Computed values

| compound | case | functional | remark | minority-channel Nb d-level centroid in the conduction band, E − E_VBM [eV] | lowest energy of the minority-spin Nb d-like level lying in the conduction band, measured from the valence-band maximum [eV] | upper edge of the minority-spin niobium d level in the conduction band above the valence-band maximum [eV] | filling of the minority-spin CB level with Nb d character [%] | share on Nb of the minority-spin Nb d level in the conduction band [%] |
|---|---|---|---|---|---|---|---|---|
| P-3m1 HfS2 doped with 1.7×10^21 cm^-3 Nb on Hf sites (11.1% substitution) | bulk layered crystal, periodic array of neutral dopants, at the undoped r2SCAN+rVV10 lattice, no spin-orbit coupling | TASK on r2SCAN+rVV10 geometries | not checked against measurements; its carriers are neither clearly free nor bound | 2.19 | 1.80 | 2.82 | 0.0 | 45 |